First-principles data

At the r²SCAN level, Sc₂ZrN₃ (#164) shows a formation energy from the elements of -2.13 eV per atom. At the r²SCAN level, Zr₄ZnO₂ (#63) shows a formation energy from the elements of -1.70 eV per atom. According to r²SCAN+rVV10, CuV2Te4 (Fd-3m) has a formation energy from the elements of -0.41 eV per atom. At the r²SCAN+rVV10 level, Ba₂SrTeO₆ (#148) shows a formation energy from the elements of -2.64 eV per atom. According to r²SCAN+rVV10, Mg3ZnSe4 (I-42m) has a formation energy from the elements of -1.28 eV per atom. At the r²SCAN+rVV10 level, Ti₂CuSb₃ (#115) shows a formation energy from the elements of -0.35 eV per atom. According to r²SCAN, Hf₃Zn₃C (#227) has a formation energy from the elements of -0.55 eV per atom. At the r²SCAN level, TaSn₂ (#180) shows a formation energy from the elements of 0.13 eV per atom.